Calculated properties

Within r²SCAN+rVV10, a 6-atom Pd cluster on TiN(111), with a full layer of NH in the places of the next N (lowest form found, unreacted with the surface) (remark: this method missed its lab check; an idealized termination) is found to have an energy gain per atom on clustering of isolated adatoms (positive if clustering is favorable) of 1.13 eV, an energy required to detach a single atom from the cluster onto the bare surface as an isolated adatom of 1.65 eV, a cluster binding energy per atom with respect to atoms in vacuum (> 0 if bound) of 2.63 eV, a dissociation energy into adsorbed 4-atom and 2-atom clusters of 2.56 eV and a dissociation energy into adsorbed 3-atom and 3-atom clusters of 2.94 eV.

Ag_4 on clean InP(110) (putative global minimum, unreacted with the surface) was studied in HSE06+D3(BJ)//r²SCAN+rVV10 (remark: the same calculation in r2SCAN+rVV10 missed its lab check; an atom lies within the surface), where its energy gain per atom on clustering of isolated adatoms (positive if clustering is favorable) equals 0.59 eV, its cluster binding energy per atom with respect to atoms in vacuum (> 0 if bound) equals 2.37 eV and its dissociation energy into adsorbed 2-atom and 2-atom clusters equals 0.07 eV.

W5 cluster on Cu(111) (putative global minimum, unreacted with the surface) was studied in RPBE (remark: the same calculation in r2SCAN+rVV10 missed its lab check), where its energy gain per atom on clustering of isolated adatoms (positive if clustering is favorable) equals 2.64 eV, its energy per metal atom referenced to the bulk phase of the metal equals 2.40 eV, its cluster binding energy per atom with respect to atoms in vacuum (> 0 if bound) equals 5.25 eV and its dissociation energy into adsorbed 3-atom and 2-atom clusters equals 3.08 eV.

6-atom W cluster on α-SiO2(101) (cristobalite) with a surface F density of 4.9 nm⁻² (putative global minimum, unreacted with the surface) was studied in GGA-PBEsol (remark: the same calculation in r2SCAN+rVV10 missed its lab check; rests on an intact structure that is metastable against reacting with the surface), where its energy gain per atom on clustering of isolated adatoms (positive if clustering is favorable) equals 5.51 eV, its energy required to detach a single atom from the cluster onto the bare surface as an isolated adatom equals 6.89 eV, its energy per metal atom referenced to the bulk phase of the metal equals 3.56 eV, its cluster binding energy per atom with respect to atoms in vacuum (> 0 if bound) equals 5.59 eV and its dissociation energy into adsorbed 3-atom and 3-atom clusters equals 8.79 eV.

Within GGA-PBEsol, a 3-atom In cluster on Ru(0001), with a full layer of H in fcc hollows (putative global minimum, unreacted with the surface) (remark: the same calculation in r2SCAN+rVV10 missed its lab check) is found to have an energy gain per atom on clustering of isolated adatoms (positive if clustering is favorable) of 0.08 eV, an energy required to detach a single atom from the cluster onto the bare surface as an isolated adatom of 0.17 eV and a cluster binding energy per atom with respect to atoms in vacuum (> 0 if bound) of 2.64 eV.

Within r²SCAN+rVV10, In_4 on clean AlN(10-10) (putative global minimum, unreacted with the surface) (remark: this method missed its lab check) is found to have an energy gain per atom on clustering of isolated adatoms (positive if clustering is favorable) of 0.37 eV, an energy required to detach a single atom from the cluster onto the bare surface as an isolated adatom of 0.65 eV, a cluster binding energy per atom with respect to atoms in vacuum (> 0 if bound) of 2.56 eV and a dissociation energy into adsorbed 2-atom and 2-atom clusters of 1.13 eV.

an adsorbed Cu2 cluster on the basal plane of monolayer 1T-HfS2 (putative global minimum, unreacted with the surface) was studied in HSE06+D3(BJ)//r²SCAN+rVV10 (remark: the same calculation in r2SCAN+rVV10 missed its lab check; the program warned about an electronic state), where its energy gain per atom on clustering of isolated adatoms (positive if clustering is favorable) equals -0.29 eV, its energy required to detach a single atom from the cluster onto the bare surface as an isolated adatom equals -0.58 eV and its cluster binding energy per atom with respect to atoms in vacuum (> 0 if bound) equals 2.14 eV.

a cluster of 6 Ru atoms on pristine, unpassivated wurtzite ZnO(10-10) (putative global minimum, unreacted with the surface) was studied in GGA-PBEsol (remark: the same calculation in r2SCAN+rVV10 missed its lab check; rests on an intact structure that is metastable against reacting with the surface), where its energy gain per atom on clustering of isolated adatoms (positive if clustering is favorable) equals 2.94 eV, its energy required to detach a single atom from the cluster onto the bare surface as an isolated adatom equals 4.28 eV and its dissociation energy into adsorbed 4-atom and 2-atom clusters equals 4.90 eV.

a 5-atom Mo cluster on monolayer MoTe2 (lowest form found, unreacted with the surface) was studied in r²SCAN+rVV10 (remark: this method missed its lab check; an atom lies within the surface; includes the cost of raising sunken adatoms to the surface), where its energy gain per atom on clustering of isolated adatoms (positive if clustering is favorable) equals -0.21 eV.

a 6-atom Cu cluster on bare GaAs(110) (lowest form found, unreacted with the surface) was studied in GGA-PBEsol (remark: the same calculation in r2SCAN+rVV10 missed its lab check; an atom lies within the surface; a larger cell may hold a lower, longer shape; rests on an intact structure that is metastable against reacting with the surface), where its energy gain per atom on clustering of isolated adatoms (positive if clustering is favorable) equals 0.73 eV, its energy per metal atom referenced to the bulk phase of the metal equals 0.84 eV, its cluster binding energy per atom with respect to atoms in vacuum (> 0 if bound) equals 3.23 eV, its dissociation energy into adsorbed 4-atom and 2-atom clusters equals 0.43 eV and its dissociation energy into adsorbed 3-atom and 3-atom clusters equals 1.12 eV.

Ir_2/β-Si3N4(10-10) with surface NH2 and NH densities of 4.5 and 4.5 nm⁻², respectively (putative global minimum, unreacted with the surface) was studied in rev-vdW-DF2 (remark: the same calculation in r2SCAN+rVV10 missed its lab check; an atom lies within the surface; a lower flat form between the capping groups may have been missed; rests on an intact structure that is metastable against reacting with the surface), where its energy gain per atom on clustering of isolated adatoms (positive if clustering is favorable) equals 1.08 eV and its energy required to detach a single atom from the cluster onto the bare surface as an isolated adatom equals 2.16 eV.

Within rev-vdW-DF2, a 2-atom Ag cluster on bare Si(100), with buckled dimers (p(2×2)) (lowest form found, unreacted with the surface) (remark: the same calculation in r2SCAN+rVV10 missed its lab check; may include a change of the surface itself) is found to have an energy gain per atom on clustering of isolated adatoms (positive if clustering is favorable) of 0.09 eV, an energy required to detach a single atom from the cluster onto the bare surface as an isolated adatom of 0.17 eV, an energy per metal atom referenced to the bulk phase of the metal of 0.29 eV and a cluster binding energy per atom with respect to atoms in vacuum (> 0 if bound) of 2.48 eV.

Within GGA-PBEsol, an adsorbed tantalum cluster of 3 atoms on single-layer WSe2 (putative global minimum, unreacted with the surface) (remark: the same calculation in r2SCAN+rVV10 missed its lab check; rests on an intact structure that is metastable against reacting with the surface) is found to have an energy gain per atom on clustering of isolated adatoms (positive if clustering is favorable) of 2.68 eV and an energy required to detach a single atom from the cluster onto the bare surface as an isolated adatom of 4.93 eV.

a cluster of 4 Ta atoms on the bare (0001) surface of α-Al2O3 (putative global minimum, unreacted with the surface) was studied in r²SCAN+rVV10 (remark: this method missed its lab check; the flat form isn't level), where its energy gain per atom on clustering of isolated adatoms (positive if clustering is favorable) equals 1.91 eV, its energy required to detach a single atom from the cluster onto the bare surface as an isolated adatom equals 2.91 eV, its energy per metal atom referenced to the bulk phase of the metal equals 2.59 eV, its cluster binding energy per atom with respect to atoms in vacuum (> 0 if bound) equals 5.71 eV and its dissociation energy into adsorbed 2-atom and 2-atom clusters equals 4.07 eV.

Within r²SCAN+rVV10, a 4-atom Cu cluster on bare hexagonal La2O3(0001) (putative global minimum, unreacted with the surface) (remark: this method missed its lab check) is found to have an energy gain per atom on clustering of isolated adatoms (positive if clustering is favorable) of 1.20 eV, an energy required to detach a single atom from the cluster onto the bare surface as an isolated adatom of 1.82 eV, an energy per metal atom referenced to the bulk phase of the metal of 1.54 eV, a cluster binding energy per atom with respect to atoms in vacuum (> 0 if bound) of 2.60 eV and a dissociation energy into adsorbed 2-atom and 2-atom clusters of 1.43 eV.

Within GGA-PBEsol, a cluster of 3 Cu atoms on the bare (010) surface of α-MoO3 (putative global minimum, unreacted with the surface) (remark: the same calculation in r2SCAN+rVV10 missed its lab check; may include a change of the surface itself) is found to have an energy gain per atom on clustering of isolated adatoms (positive if clustering is favorable) of -0.04 eV, an energy required to detach a single atom from the cluster onto the bare surface as an isolated adatom of -0.40 eV, an energy per metal atom referenced to the bulk phase of the metal of 1.12 eV and a cluster binding energy per atom with respect to atoms in vacuum (> 0 if bound) of 2.96 eV.